Compound, Space group, System, Theory, Result
monoclinic As2Te3, -, "substitutional Au on the Te site (site 3 of 3), substituted fraction x = 1/18", rVV10, calculated E_gap (HOMO-LUMO) 0.000 eV
NbTe4, C2/c, "Lu substituting for Nb, 1 in 6", DFT-HSE06, calculated E_gap (HOMO-LUMO) 0.000 eV
CdHg6Te7, Cm, "Br substituting for Te (site 6 of 7), 1 in 21", DFT-PBEsol, calculated E_gap (HOMO-LUMO) 0.000 eV
Ca₂AsI, R3̄m, "neutral Iᵢ, 28-atom cell", DD-r²SCANH, calculated E_gap (HOMO-LUMO) 1.649 eV; net spin magnetisation per cell 1 Bohr magnetons; highest spin moment of any atom 0.507 Bohr magnetons
PbSnS₂, P1, -, DFT (LDA), calculated E_gap (HOMO-LUMO) 0.031 eV
In₂AsSb, P1, "Sn_Sb (site 1 of 2), 1 in 8", TM, calculated E_gap (HOMO-LUMO) 0.000 eV
Cd₄Hg₃S₅Se₂, Cm, "Cl_Se (next to 3 Cd and 1 Hg), 1 in 6", DFT (LDA), calculated E_gap (HOMO-LUMO) 0.000 eV
SnGe₆, P1̄, "neutral Ge_Sn, 28-atom cell", DFT (LDA), calculated E_gap (HOMO-LUMO) 0.000 eV